First-principles data

According to B3LYP-D4/C-PCM with no outer waters, the neutral complex [NbO(C₂HO₄)(C₂O₄)(H₂O)₂] in water (distorted pentagonal bipyramidal, singlet, ligand bound by 4 carboxyl O, protonated at carboxyl O; ligand, in any protonation state: oxalate) has a min. Nb–O bond length (ligand carboxyl O) of 2.079 angstrom, a d_max(Nb–O_carboxyl) of 2.404 angstrom, a Nb–O(oxido) bond length of 1.706 angstrom, a shortest Nb–O(water) distance of 2.197 angstrom and a Nb–H2O bond length (max) of 2.256 angstrom.